Simulation summary

| crystal | space group | case | theory | remark | result |
|---|---|---|---|---|---|
| Nb₂HfSr₃O₉ | P4/mmm | neutral O vacancy defect (site 2 of 4), 30-atom cell, μi = μi(pure element) | r2SCAN | doubtful | formation enthalpy 6.75 eV |
| Ru₈Cr | I4/mmm | - | PBEsol | - | cell parameter a 7.958 Å; c 3.746 Å; density ρ 12.04 g/cc; average distance from each atom to its closest neighbor 2.632 Å; average distance from Ru to its 12 nearest neighbors 2.653 Å |
| Mg₂BaSi₂ | I4/mmm | (100) surface plane, film 6.9 angstroms in thickness | r2SCAN | - | work function 3.47 eV |
| Sn₄Ge₃C | P4̄3m | - | PBEsol | - | cell volume per atom 24.9 Å³ per atom |
| InAgPdHf | F4̄3m | Si substitutional on In, substitution level 1/8 | MS0 | doubtful: it includes the strain energy of another functional's geometry | substitution energy E_sub 0.70 eV |
| InGaSTe | R3m | - | PET-MAD-S 1.6+D3(BJ) (machine-learned potential) | - | K0 30 GPa |
| Rh₃IrY₂Ge₄ | C222 | Pb substitutional on Ge (next to 1 Ge and 4 Rh), substitution level 1/12 | r2SCAN | - | substitution energy E_sub 1.94 eV |
| ruthenium monoboride | I4₁md | (110) surface plane, film 6.0 angstroms in thickness | r2SCAN | - | work function 4.18 eV |
| Zr2CoZn | P4/mmm | - | PBEsol+DMFT | - | max. long-lived d moment (PM state) 0.531 μ_B; max. instantaneous d moment 1.522 μ_B |
| Zn₂Au₃Sr | P6/mmm | Al substitutional on Zn, substitution level 1/12 | r2SCAN+SOC | - | average DOS within approximately ±0.4 eV of the Fermi level 0.379 states/eV per atom |
| RbO₄Br | Pnma | - | MACE-MPA-0 (machine-learned potential) | - | E_form -0.60 eV atom⁻¹ |
| Pt3Al | Pm-3m | - | PET-OMat-S (machine-learned potential) | - | polycrystalline longitudinal elastic wave velocity vl 4.362 km s⁻¹; polycrystalline transverse sound velocity 2.152 km s⁻¹; θD^el 291.4 K |
| Sc₂SeS | R3m | neutral interstitial C, 52-atom cell, μi = μi(pure element) | r2SCAN+D3(BJ) | - | formation enthalpy 3.01 eV |
| Fe3As | P63/mmc | (10-10) surface, 13.0 Å film | r2SCAN | doubtful | work function 4.54 eV |
| MoYO₃ | Pnma | (001) surface plane, film 10.4 angstroms in thickness | HSE06 | not the ground state; doubtful: two programs disagree under PBEsol | max. atomic spin moment ms 1.908 μ_B |
| HfCu₂S₃ | P2₁/m | (010) surface plane, film 7.3 angstroms in thickness | r2SCAN+D3(BJ) | - | conduction band minimum below the vacuum level 3.87 eV |
| AuPt₂Fe | - | (11-20) film, thickness ≈ 8 Å | r2SCAN | - | average DOS within approximately ±0.2 eV of the Fermi level 0.608 states/eV per atom; spin polarization near the Fermi level -53.35 %; max. atomic spin moment ms 3.381 μ_B |
| Zr₃Y₅N₈ | R3̄m | neutral Zr vacancy defect, 32-atom cell, μi = μi(pure element) | r2SCAN+SOC | doubtful: it includes the strain energy of another functional's geometry | formation enthalpy 5.26 eV |
| Al₄TeS₅ | Imm2 | - | PBEsol | - | E_form -0.95 eV atom⁻¹ |
| AlGa₄N₅ | Imm2 | As substitutional on N (next to 4 Ga), substitution level 1/25 | PBEsol+D3 | doubtful: it includes the strain energy of another functional's geometry | substitution energy E_sub 3.63 eV |
| Hf₃ScC₂S₂ | P3m1 | - | PBEsol | - | average DOS within approximately ±0.2 eV of the Fermi level 0.325 states/eV per atom; Hill-averaged shear modulus GH 128.9 GPa; E_Hill 309.8 GPa; C11 329.4 GPa; C12 85.92 GPa; C13 98.47 GPa |
| Bi₂CaO₄ | R3̄m | sheet, 1-layer | sX-LDA | - | calculated E_gap 3.51 eV |
| GaIn₄ScN₆ | Cm | O substitutional on N (site 5 of 6), substitution level 1/18 | HSE06 | - | calculated largest spacing between adjacent energy levels near the Fermi level 1.316 eV; calculated E_LUMO − E_HOMO 0.000 eV |
| L12 InNi₃ | - | (311) surface plane, film 4.4 angstroms in thickness | HISS | doubtful: it includes the strain energy of another functional's geometry | surface energy 0.95 J m-2 |
| In₄CuAu | P4/mmm | (101) surface plane, film 11.1 angstroms in thickness | r2SCAN+D4 | - | work function 4.18 eV |
| Mn4FePtNi4 | P4/m | (110) surface, 4.7 Å film | PET-OMat-S (machine-learned potential) | - | surface energy 1.97 J m-2 |
| Fe₈TiY₃ | Cm | Zn substitutional on Fe (site 2 of 4), substitution level 1/24 | PET-OMat-S (machine-learned potential) | - | substitution energy E_sub -0.12 eV |
| BiTeO₄ | C2 | Sn substitutional on Bi (site 3 of 3), substitution level 1/4 | vdW-DF-cx | - | net spin magnetic moment per cell 0.997 μ_B; max. atomic spin moment ms 0.193 μ_B |
| CsIF | I4/mmm | (110) surface plane, film 9.3 angstroms in thickness | r2SCAN | - | ionisation energy 5.48 eV |
| Bi₂PtSr₆ | P6̄2m | (101̄0) surface plane, film 7.6 angstroms in thickness | PBEsol | - | work function 2.70 eV |
| InGe₃ | I4/mmm | - | PBEsol | - | E_form 0.23 eV atom⁻¹ |
| Rh₅Si₃ | Pbam | (010) surface plane, film 5.1 angstroms in thickness | OFR2 | - | work function 4.23 eV |